DFT results

[HSE06 ΔSCF on r2SCAN+rVV10 geometries] hydroxylated monoclinic (-111) HfO2 with surface densities of 2.3 × 10¹⁴ cm⁻² terminal OH, 2.3 × 10¹⁴ cm⁻² bridging OH and 2.3 × 10¹⁴ cm⁻² H2O, C atom (bonded to H, N and C; one of 2 alike) of intact adsorbed pyridine, areal coverage of 0.76 per square nanometer (remark: its lab check passed, but had no case like this): C 1s BE (vs. E_vac of the adsorbate-free surface, one-point calibration to experiment) = 291.17 eV
[r2SCAN ΔSCF on r2SCAN+rVV10 geometries] hydroxylated α-cristobalite SiO2(101) (single silanols, 4.9 OH/nm²), C atom (bonded to 3 C and Al; one of 3 alike) of intact adsorbed Al(tBu)3, areal coverage of 0.61 per square nanometer (remark: its lab check passed, but had no case like this): C 1s BE (vs. E_vac of the adsorbate-free surface, one-point calibration to experiment) = 288.58 eV
[PBEsol ΔSCF on r2SCAN+rVV10 geometries] clean (1-102)-oriented α-Al2O3 surface, C atom (bonded to 2 H, C and S) of intact adsorbed EtSH, areal coverage of 0.82 per square nanometer (remark: its lab check passed, but had no case like this; at best metastable, as a reacted form is lower): C 1s BE (vs. E_vac of the adsorbate-free surface, one-point calibration to experiment) = 291.33 eV
[PBEsol ΔSCF on r2SCAN+rVV10 geometries] pristine monoclinic ZrO2(-111), C atom (bonded to 2 H, C and Ga; C-C 1.53 Å, C-Ga 2.00 Å) of intact adsorbed GaEt3, areal coverage of 0.75 per square nanometer (remark: its lab check passed, but had no case like this): C 1s BE (vs. E_vac of the adsorbate-free surface, one-point calibration to experiment) = 288.66 eV
[HSE06 ΔSCF on r2SCAN+rVV10 geometries] Si(100)-(2×1) with the dangling bond of every dimer atom saturated by one F, C atom (bonded to H, 2 C and Zr; one of 5 alike) of intact adsorbed ZrCp(NMe2)3, areal coverage of 0.85 per square nanometer (remark: its lab check passed, but had no case like this; at best metastable, as a reacted form is lower): C 1s BE (vs. E_vac of the adsorbate-free surface, one-point calibration to experiment) = 290.81 eV
[PBEsol ΔSCF on r2SCAN+rVV10 geometries] clean β-Si3N4(0001) slab, C atom (bonded to 3 H and C; 1.9 Å above the adsorbate-free surface's top heavy atom) of intact adsorbed Si(OEt)4, areal coverage of 0.67 per square nanometer (remark: its lab check passed, but had no case like this; the surface is metastable, as it has a lower form; partly dissociated, with a bond stretched by over 18%): C 1s BE (vs. E_vac of the adsorbate-free surface, one-point calibration to experiment) = 290.95 eV
[RPBE ΔSCF on r2SCAN+rVV10 geometries] bare W(110) slab, C atom (in CO; bonded to O, and to W of the surface) of the adsorbed product of the step W(CO)5* → W(CO)4* + CO* (earlier: W(CO)6 dissociates at its bond to CO), areal coverage of 0.88 per square nanometer (remark: its lab check passed, but had no case like this; the product may have lower forms): C 1s core-level binding energy relative to E_F (calibrated against one experimental peak) = 285.15 eV